AlMe2(OiPr) adsorbed on bare TiN(111), ending in Ti, molecularly adsorbed at 1.08 per nm² by rev-vdW-DF2 (remark: the program warned about an electronic state; may include a change of the slab's magnetic state; at best metastable, as a reacted form is lower in r2SCAN+rVV10) → min. d(Al–Ti), adsorbate Al to surface Ti 2.65 Å